Simulation summary

3C-carborundum in No. 216, substitutional Rh impurity at the Si site (Rh_Si), charge state +1
functional: HSE06
remark: from a small supercell, whose images affect the defect strongly
on-site force constant of Rh (in any direction): 21.0 eV/Å²

wurtzite gallium mononitride, substitutional Rh impurity at the Ga site (Rh_Ga), charge state +2
functional: HSE06
remark: from a small supercell, whose images affect the defect strongly
on-site force constant of Rh (softest direction): 19.8 eV/Å²
on-site force constant of Rh (intermediate direction): 22.4 eV/Å²
on-site force constant of Rh (stiffest direction): 22.4 eV/Å²

corundum (aluminum(III) oxide), substitutional Rh impurity at the Al site (Rh_Al), charge state q = 0
functional: PBEsol
on-site force constant of Rh (softest direction): 39.3 eV/Å²
on-site force constant of Rh (intermediate direction): 41.8 eV/Å²
on-site force constant of Rh (stiffest direction): 41.8 eV/Å²